Simulation summary

Mg<sub>2</sub>Ir<sub>3</sub>Zn (P6<sub>3</sub>/mmc, hexagonal)
functional: DFT-r2SCAN
highest spin moment in any atom-centred sphere: 0.30 μ_B

VCrAl (P3m1, trigonal)
functional: DFT-r2SCAN
highest spin moment in any atom-centred sphere: 2.07 μ_B

Ni(NO<sub>3</sub>)<sub>2</sub>·6H<sub>2</sub>O (P-1, triclinic)
functional: r2SCAN+U+rVV10
highest spin moment in any atom-centred sphere: 1.73 μ_B

YMnInSe3 (P21/m)
functional: r2SCAN+rVV10
highest spin moment in any atom-centred sphere: 4.11 μ_B

K2TcI2Cl4 (C2/m)
functional: r2SCAN+rVV10
highest spin moment in any atom-centred sphere: 2.08 μ_B

Nb<sub>2</sub>Co<sub>2</sub>Al (P4/mbm, tetragonal)
functional: DFT-r2SCAN
highest spin moment in any atom-centred sphere: 0.97 μ_B
average spin splitting in the highest 1 eV of occupied states: 0.065 eV
mean spin-splitting energy over the first 1 eV of the unoccupied bands: 0.091 eV
highest degree of spin polarisation of an electric current: 6 %

Gd(OH)S (P21/m)
functional: DFT-r2SCAN
highest spin moment in any atom-centred sphere: 6.89 μ_B

KCr<sub>3</sub>O<sub>8</sub> (C2/m, monoclinic)
functional: r2SCAN+U
highest spin moment in any atom-centred sphere: 2.30 μ_B

CuHgPdO<sub>4</sub> (Imma, orthorhombic)
functional: r2SCAN+U
highest spin moment in any atom-centred sphere: 0.67 μ_B
energy of the lowest competing magnetic order relative to the lowest altermagnetic order: -9.6 meV per magnetic atom

CrO(PO<sub>4</sub>) (Pnma, orthorhombic)
functional: r2SCAN+U
highest spin moment in any atom-centred sphere: 0.83 μ_B
energy of the lowest competing magnetic order relative to the lowest altermagnetic order: -7.4 meV per magnetic atom

MnBr<sub>2</sub>·2H<sub>2</sub>O (C2/m, monoclinic)
functional: r2SCAN+U+rVV10
highest spin moment in any atom-centred sphere: 4.20 μ_B

Fe2(HPO3)F2 (Pnma)
functional: r2SCAN+U
highest spin moment in any atom-centred sphere: 3.48 μ_B
average spin splitting in the highest 1 eV of occupied states: 0.001 eV
mean spin-splitting energy over the first 1 eV of the unoccupied bands: 0.008 eV
energy of the lowest competing magnetic order relative to the lowest altermagnetic order: 0.1 meV per magnetic atom